| formula | space group | case | method | result |
|---|---|---|---|---|
| AgAuLi2 | Fm-3m | - | PBEsol | elastic constant C44 42.02 GPa; Poisson's ratio (Hill average) 0.380 |
| antifluorite lithium selenide | - | - | PBEsol | elastic constant C44 28.62 GPa; Poisson's ratio (Hill average) 0.196; longitudinal speed of sound in a polycrystal 4.935 km/s; transverse speed of sound in a polycrystal 3.034 km/s; elastic Debye temperature 384.3 K |
| TaNbMoC2 | R3m | - | PET-OMat-S (machine-learned potential) | elastic constant C44 105.1 GPa; Poisson's ratio (Hill average) 0.298; longitudinal speed of sound in a polycrystal 6.424 km/s; transverse speed of sound in a polycrystal 3.444 km/s; elastic Debye temperature 492.8 K |
| rock-salt magnesium sulfide | Fm-3m | external pressure of 10 GPa | PBEsol | elastic constant C44 60.02 GPa; Poisson's ratio (Hill average) 0.247; longitudinal speed of sound in a polycrystal 8.458 km/s; transverse speed of sound in a polycrystal 4.903 km/s; elastic Debye temperature 647.5 K |
| HgPb2Te3 | P-3m1 | - | WC | elastic constant C44 14.10 GPa; Poisson's ratio (Hill average) 0.386; longitudinal speed of sound in a polycrystal 2.768 km/s; transverse speed of sound in a polycrystal 1.194 km/s; elastic Debye temperature 127.2 K |
| CaRh2Si2 | I4/mmm | - | PET-OMAD-S (machine-learned potential) | elastic constant C44 70.69 GPa; Poisson's ratio (Hill average) 0.258; longitudinal speed of sound in a polycrystal 5.986 km/s; transverse speed of sound in a polycrystal 3.418 km/s; elastic Debye temperature 446.0 K |
| ordered HgSe0.25Te0.75 | P-4m2 | - | PBEsol | elastic constant C44 20.03 GPa; Poisson's ratio (Hill average) 0.358; longitudinal speed of sound in a polycrystal 2.809 km/s; transverse speed of sound in a polycrystal 1.322 km/s; elastic Debye temperature 137.8 K |
| HfSnS4 | I-4 | - | PET-OMAD-S (machine-learned potential) | elastic constant C44 11.13 GPa; Poisson's ratio (Hill average) 0.251; longitudinal speed of sound in a polycrystal 2.288 km/s; transverse speed of sound in a polycrystal 1.319 km/s; elastic Debye temperature 143.6 K |